## HfC (Fm-3m), dissolved Mn, rich limits set by the pure elements or spontaneous vacancies, ignoring other compounds
DFT-r2SCAN results
remark: this method missed its lab check; this route is in doubt
activation energy for Hf-vacancy-mediated diffusion at equilibrium under Hf-rich conditions, referenced to the most stable site: 12.35 eV
activation energy for Hf-vacancy-mediated diffusion at equilibrium under C-rich conditions, referenced to the most stable site: 10.91 eV